Computed values

At the DFT-r2SCAN level, the (Si_Hf + v_O) complex in ordered Hf0.5Zr0.5O2 in Pc (O site, CN = 2 Hf + 2 Zr, ⟨d⟩ = 2.19 Å, M = 1 μB (q = +1) and 0 μB (q = 0), metastable geometry for q = 0) (remark: one charge is never the lowest (negative U); the host also self-traps holes; such barriers missed their lab check, and real ones can be far lower) shows an Eb,p (classical, CC diagram, q = 0 before capture) of 2.11 eV and an Eb (Marcus), hole capture, q = 0 of 2.26 eV.
According to DFT-r2SCAN, dissolved Au in rhodium silicide in Pnma (chemical-potential range limited by precipitation of the pure elements or by vacancies forming spontaneously, without other compounds as competing phases) (remark: this method missed its lab check) has an equilibrium activation energy for diffusion by the Si vacancy mechanism, relative to its most stable site (Rh-rich limit) of 1.62 eV and an equilibrium Ea for Si-vacancy-assisted diffusion from the ground-state site, Si-rich of 6.59 eV.
According to LAK on r2SCAN geometries, an O atom (bonded to 2 In and 1 Zn; 1.56 Å from the defect) at interstitial H (charge -1; as a hydroxyl; nearest metals Zn at 2.5 Å, Zn at 2.6 Å, In at 2.7 Å, In at 2.7 Å and In at 2.8 Å) in amorphous oxide of In and Zn in the atomic ratio 5:1 (remark: such values missed their lab check; a learned potential made the glass; it may ionize in a larger cell; metals trap two of the electrons, and in HSE06 such forms are almost never as stable as charge +1) has a ¹⁷O NMR quadrupolar coupling parameter C_Q of 3.92 MHz.
According to PBEsol ΔSCF on r2SCAN+rVV10 geometries, an O atom (in CO; bonded to C) of the adsorbed product of the step W(CO)6 → W(CO)5* + CO* on clean TiN(100) slab (at a coverage of 0.86/nm²) (remark: its lab check passed, but had no case like this; the program warned about the relaxation's electronic state; the product may have lower forms) has an EB(O 1s) (EF = 0, calibrated to one experimental line) of 533.19 eV.